Q: What does DFT-r2SCAN give for cubic LiBC4N4 (P-43m)?
A: The magnetization M is 0.00 μB per atom.

Task: estimate the RPBE result for the (101) surface of Sr5Cu2O8 (I4/mmm).
Answer: Ead of H using RPBE -1.55 eV

Q: What does the study of doping limits (r2SCAN, against HSE06's band edges) give for monoclinic Ba2Cu2ZrSe5 (C2/m)?
A: The Fermi-level limit for hole doping, measured upward from the top of the valence band is -0.32 eV.

Q: What does DFT-r2SCAN give for Sr4CuZnW2O12 (P4/m)?
A: The formation energy per atom is -2.60 eV per atom.

Q: What does DFT-r2SCAN give for zircon-type ThGeO4?
A: The magnetization M is 0.00 μB per atom.

Q: What does r2SCAN+rVV10, against HSE06's band edges give for arsenic-site germanium (Ge(As)) in tetragonal ordered AlSb0.5As0.5 (I-42d)?
A: The min(ET − EV, EC − ET) for the deepest defect level is 0.08 eV and the dopant acceptor level above the VBM is 0.08 eV.

Q: What does DFT-r2SCAN give for LiNdO2 (P21/c)?
A: The mean atomic volume is 12.4 A^3/atom.

Q: What does DFT-HSE06 give for alpha-NaAlO2?
A: The theoretical bandgap energy is 6.86 eV.

Task: estimate the DFT-r2SCAN result for orthorhombic Tm4Ni3Ga (Pmm2) (remark: 4f moments left out).
Answer: magnetization M 0.00 μB per atom

Q: What does DFT-PBEsol give for B20 CrGe (P213)?
A: The magnetization M is 0.36 μB per atom.

Q: What does DFT-r2SCAN give for cubic Ru2VGa (Fm-3m)?
A: The B0 is 261 GPa.

Task: estimate the DFT-r2SCAN result for Ta4NiB (P4/nbm).
Answer: B0 242 GPa

Task: estimate the DFT-HSE06 result for rhombohedral ZnAlAsS (R3m).
Answer: theoretical lowest direct bandgap 2.30 eV and theoretical band gap with SOC 2.20 eV

Task: estimate the DFT-r2SCAN result for the tetragonal Zr3As(120) surface (P42/n).
Answer: work function Φ 3.53 eV

Q: What does DFT-r2SCAN give for hexagonal RbYTe2 (P63/mmc)?
A: The ρ_calc is 4.74 g/cm³, the energy relative to the most stable decomposition products is -127 meV per atom and the atomization energy per atom is 4.02 eV per atom.

Task: estimate the DFT-r2SCAN result for a neutral Cu vacancy in Cu2CdSiSe4 (I-42m).
Answer: change in net magnetic moment per vacancy 0.00 Bohr magnetons